First-principles data

[HISS] an O vacancy near the interface of SiO2 on the polar faces of GaN, 0.7 Å into the amorphous SiO2 from interface 1, the Ga face, (0001), of GaN against SiO2, at a site bonded to 2 Ga + 1 Si (remark: one site in one model; one charge is only metastable; includes a wider rearrangement of the stack; the same calculation in HSE06 missed its lab check): -1/-2 CTL relative to the GaN VBM = 4.37 eV
[rev-vdW-DF2] surface reaction Si(CH3)3(OC(CH3)(CHC(CH3)(O)))(ads) → acac(ads) + Si(CH3)3(ads) on Ir(111), acac: acetylacetonate: length of the breaking O-Si bond in the transition state = 2.12 angstrom, ν‡ (magnitude of the imaginary frequency, fixed slab) = 176 cm⁻¹, transition-state net Bader charge of the adsorbate = -0.23 e, ZPVE correction to the forward barrier height = -0.04 eV
[detailed balance with unit sticking on RPBE//rev-vdW-DF2] SiI2 on Si-terminated CoSi2(111) (remark: the same calculation in rev-vdW-DF2 missed its lab check on binding energies): log10 of the desorption rate constant in s⁻¹ at 200 °C = 1.3, log10 of the desorption rate constant in s⁻¹ at 300 °C = 4.1, log10 of the desorption rate constant in s⁻¹ at 400 °C = 6.0
[TASK] B2 IrAl in Pm-3m (remark: not checked against measurements): total Fermi surface area, summed over both spins = 12.6 Å⁻², Fermi velocity averaged over the Fermi surface = 10.1 ×10⁵ m/s, g(EF), electronic density of states per atom at the Fermi level = 0.165 states/(eV atom)
[r2SCAN+rVV10] bare Al(111), surface Al atom (bonded to 6 Al, and to Mo of the adsorbate; 0.4 Å above the adsorbate-free surface's top heavy atom) beside reacted MoO2Cl2 (split into ClMo (on Al), 2 × O (on Al) and Cl (on Al)), coverage 0.91 per nm² (remark: other products may be lower): minimum Al–Al bond length = 2.74 angstrom, longest Al-Al bond distance = 2.93 angstrom, Al–Mo bond length to the adsorbate = 2.69 angstrom
[transition-state theory on HSE06-D3(BJ)//r2SCAN+rVV10] amorphous HfO2 with 6.7 OH per nm², tricarbonyl(trimethylenemethane)ruthenium adsorbed on a full inhibitor layer of acetic acid (bound by AcOH + OH* → C2H3O2* + H2O; 6.7 per nm²), 1.19 nm² cell (remark: not checked against measurements; one patch of a glass that a learned potential made; with estimated vibrations): Arrhenius desorption activation energy of the intact molecule at 250 °C = 0.53 eV, common logarithm of k_des in s⁻¹ for the molecularly adsorbed species leaving intact at 150 °C = 11.2, common logarithm of k_des in s⁻¹ for the molecularly adsorbed species leaving intact at 250 °C = 12.4
[BEEF-vdW on rev-vdW-DF2 geometries] bare anatase TiO2(101), ordered monolayer of the alcohol C8H18O (R-OH → RO* + H*, R = octyl, H* on a surface anion) (remark: not checked against measurements; a small difference, which magnifies errors; at one density or more, protons moved, so the layer isn't quite the equation's product): reaction energy ΔEr per molecule inserted into the monolayer (from 2.58 to 3.45 molecules/nm², negative if downhill) = -0.9 eV, reaction energy ΔEr per molecule inserted into the monolayer (from 3.45 to 5.17 molecules/nm², negative if downhill) = -1.0 eV
[optB88-vdW//rev-vdW-DF2] decomposition of adsorbed CNC(CH2)NC to adsorbed CH2CNC and adsorbed CN on the Ru(0001) surface (remark: not checked against measurements): ΔE of reaction with adsorbates at infinite separation = 0.14 eV
[r2SCAN+rVV10] bare (0001) surface of α-Al2O3, reaction SiMe2(NMe2)2 → SiMe2(NMe2)* + NMe2* (dissociative adsorption), in-plane supercell area 1.37 nm² (remark: not checked against measurements): adsorption energy before reaction (negative if bound) = -2.51 eV, reaction energy relative to the separated reactants = -2.62 eV, product energy referenced to the separated reactants, at the energetically preferred site found = -3.01 eV
[RPBE on r2SCAN geometries] ruthenium aluminide in Pm-3m, Al vacancy at the top of the slip by [001] on (110) (remark: not checked against measurements; the reference site may not be converged; the straight path's top, though a path that relaxes sideways is lower): E_seg at the site nearest the fault plane, negative for binding = -0.524 eV
[RPBE//rev-vdW-DF2] reaction HMe-amd* → Me-amd* + H* on Si-terminated MnP-type RhSi(011) (axes b < a < c), HMe-amd: N,N'-dimethylacetamidine, Me-amd: N,N'-dimethylacetamidinate: reaction barrier measured from the adsorbed reactant = 0.96 eV, apparent activation energy relative to the gas-phase reactant = -0.09 eV
[ωB97X-D3(BJ)] the gas-phase oxidative addition RhH(CO)3 + H2 → RhH3(CO)3: entropy of the singlet transition state for step 2 of 2 relative to the separated reactants at 298 K and 1 bar = -119.7 J/(mol K), ZPE contribution to ΔH‡ referenced to infinitely separated reactants (singlet channel, step 2 of 2) = 12.2 kJ mol⁻¹